Simulation summary

## wurtzite GaN (P63mc), Ca on Ga's site next to Fe on Ga's site, charge -1, spin 5/2, about Cs symmetry, nucleus: Ga with 4 N at 1.95 to 1.96 Å, 3.16 Å from the atom with the most spin
PBEsol on HSE06 geometries results
remark: the isotropic part lacks core polarization
isotropic hf interaction constant a of ⁶⁹Ga: 10.2 MHz
⁶⁹Ga anisotropic hyperfine parameter b (A∥ = a + 2b): 0.99 MHz